Computed values

InGaSeTe [Fmmm], +0.75% biaxial strain in the (001) plane / r²SCAN / longest Ga–X distance (X = first-shell neighbor) 2.652 Å / strain along the (001) plane normal -0.514 %
AsGa$_3$Sb$_2$ [Imm2], uniaxially strained by -0.8% along [100] / PBE / longest Ga–X distance (X = first-shell neighbor) 2.688 Å / mean transverse strain ε$_{trans}$ 0.174 %
In6GaAlN8 [Pm], under 6 GPa pressure / PBE / longest Ga–X distance (X = first-shell neighbor) 2.102 Å / volume change -4.074 %
GaAlNP [Pmm2], -1% biaxial strain in the (001) plane / PBEsol / longest Ga–X distance (X = first-shell neighbor) 2.266 Å / strain along the (001) plane normal 1.137 %
AsGa$_2$In$_2$Sb$_3$ [Cm], biaxially strained by +1% in the (001) plane / PBEsol / longest Ga–X distance (X = first-shell neighbor) 2.685 Å / strain along the (001) plane normal -0.867 %
GaInN$_2$ [Pmn2$_1$] / PBE / longest Ga–X distance (X = first-shell neighbor) 2.026 Å
AlGaN$_2$ [Cm], biaxially strained by -1% in the (001) plane / PBE / longest Ga–X distance (X = first-shell neighbor) 1.975 Å / strain along the (001) plane normal 0.696 %
GaO$_3$Sc [Cm], biaxially strained by -1.6% in the (010) plane / r²SCAN / longest Ga–X distance (X = first-shell neighbor) 2.119 Å / strain along the (010) plane normal 0.905 %
InGa2N3 [Cm], -2% biaxial strain in the (100) plane / PBE / longest Ga–X distance (X = first-shell neighbor) 2.064 Å / strain along the (100) plane normal 1.040 %
AlGa$_2$O$_6$Sc [Cm], at 5 gigapascals / PBE / longest Ga–X distance (X = first-shell neighbor) 1.986 Å / volume change -3.471 %
Al$_2$AsGa$_4$P$_5$ [Pmm2], at 1 gigapascals / PBEsol / longest Ga–X distance (X = first-shell neighbor) 2.415 Å / volume change -1.162 %
AlGa$_2$InSb$_4$ [Pmm2], uniaxially strained by +1.5% along [010] / PBE / longest Ga–X distance (X = first-shell neighbor) 2.735 Å / mean transverse strain ε$_{trans}$ -0.379 %
Ga3AlO6 [Cm], -1% uniaxial strain along [010] / PBEsol / longest Ga–X distance (X = first-shell neighbor) 2.057 Å / mean transverse strain ε$_{trans}$ 0.260 %
As$_2$Ga$_4$P$_3$Sb [Cm], biaxially strained by -2% in the (001) plane / PBEsol / longest Ga–X distance (X = first-shell neighbor) 2.484 Å / strain along the (001) plane normal 1.708 %
Ga$_3$PSb$_2$ [Imm2], biaxially strained by -1.2% in the (010) plane / r²SCAN / longest Ga–X distance (X = first-shell neighbor) 2.647 Å / strain along the (010) plane normal 0.650 %
AuGaSSe [Cm], biaxially strained by +0.5% in the (001) plane / r2SCAN+D3(BJ) / longest Ga–X distance (X = first-shell neighbor) 2.545 Å / strain along the (001) plane normal -0.788 %